Computed values

wurtzite AlN (P63mc), Ca on Al's site next to Ca on Al's site, charge 0, spin 1, about C1 symmetry, nucleus: Al with 4 N at 1.85 to 1.95 Å, 4.93 Å from the atom with the most spin
functional: DFT-HSE06
remark: the isotropic part lacks core polarization
smallest-magnitude principal component of A(²⁷Al): -9.29 MHz
intermediate-magnitude principal component of A(²⁷Al): -10.5 MHz
largest-magnitude principal value of the ²⁷Al hyperfine tensor: -10.8 MHz